Simulation summary

At the LDA on r2SCAN+rVV10 geometries level, a shorted parallel-plate capacitor made of (0001)-oriented WZ Al0.86Sc0.14N and (111)-oriented, vanadium-terminated VN electrodes (8 cation layers, ordered alloy whose minority cations form zigzag chains, rocksalt VN pseudomorphic to the film, single ferroelectric domain, abrupt junctions) (remark: the same calculation in r2SCAN+rVV10 missed its lab check; includes any change in the interface's bonding) shows a change in the electron barrier on polarization switching (pointing away from the electrode minus toward it) of -0.82 eV.

According to TASK on r2SCAN+rVV10 geometries, the W/o-ZrO2/W stack in short circuit ((001)-oriented Pca2_1 film, (110)-oriented metal) (8 cation planes thick, bcc W strained to fit the film, abrupt single-domain model, polarization counted from cubic fluorite, with 1 O added for each outermost cation at its top interface, at the bottom electrode) (remark: the same calculation in r2SCAN+rVV10 missed its lab check; includes any change in the interface's bonding) has a change in the electron barrier on polarization switching (pointing away from the electrode minus toward it) of -0.48 eV.

According to PBEsol on r2SCAN+rVV10 geometries, a shorted capacitor of polar (Pca21) Hf0.5Zr0.5O2 (001) between W(110) electrodes (8 cation planes thick, ordered alloy, bcc W strained to fit the film, single domain, polarization counted from cubic fluorite, with Si in place of all the outermost cations at its top interface, at the bottom electrode) (remark: the same calculation in r2SCAN+rVV10 missed its lab check; an interface reacted; includes any change in the interface's bonding) has a change in the electron barrier on polarization switching (pointing away from the electrode minus toward it) of -0.52 eV.

According to PBEsol on r2SCAN+rVV10 geometries, a shorted capacitor of polar (Pca21) Hf0.5Zr0.5O2 (001) between Ti-ended TiN(111) electrodes (8 cation planes thick, ordered alloy, rock-salt TiN strained to fit the film, abrupt single-domain model, polarization counted from cubic fluorite, with Ta in place of the metal of the electrode's first plane at its top interface, at the top electrode) (remark: the same calculation in r2SCAN+rVV10 missed its lab check; includes any change in the interface's bonding) has a change in the electron barrier on polarization switching (pointing away from the electrode minus toward it) of -0.29 eV.

According to r2SCAN+rVV10, a shorted parallel-plate capacitor made of (0001)-oriented WZ Al0.67Sc0.33N and (111)-oriented, titanium-terminated TiN electrodes (8 cation planes thick, ordered alloy with zigzag chains of the rarer cation, rock-salt TiN strained to fit the film, abrupt single-domain model, with Sc in place of all the outermost cations at its top interface, at the bottom electrode) (remark: this method missed its lab check; the electrode is strained by up to 5.6%; carriers spilled into the film in r2SCAN+rVV10, so barriers and fields reflect a pinned band edge, not the interface; includes any change in the interface's bonding) has a change in the electron barrier on polarization switching (pointing away from the electrode minus toward it) of -1.31 eV and an effective screening length of -0.049 Å.

At the PBEsol with a finer k-mesh on r2SCAN+rVV10 geometries level, the Pt(111)/w-Al0.67Sc0.33N(0001)/Pt(111) capacitor in short circuit (8 cation planes thick, ordered alloy with zigzag chains of the rarer cation, fcc Pt strained to fit the film, abrupt single-domain model, with Ru in place of the metal of the electrode's first plane at its top interface, at the top electrode) (remark: the same calculation in r2SCAN+rVV10 missed its lab check; an electrode reconstructed; includes any change in the interface's bonding) shows a change in the electron barrier on polarization switching (pointing away from the electrode minus toward it) of -0.21 eV.

According to PBEsol on r2SCAN+rVV10 geometries, a shorted metal-ferroelectric-metal structure of Pca2_1 ZrO2(001) with Ti-terminated TiN(111) as top and bottom electrodes (8 cation planes thick, rock-salt TiN strained to fit the film, abrupt single-domain model, polarization counted from cubic fluorite, with 1/2 O added for each outermost cation at its top interface, at the top electrode) (remark: the same calculation in r2SCAN+rVV10 missed its lab check; a band edge is near the Fermi level in r2SCAN+rVV10, so carriers may spill into the film; electrons in the film probably pin an interface's barrier; includes any change in the interface's bonding) has a change in the electron barrier on polarization switching (pointing away from the electrode minus toward it) of 0.17 eV.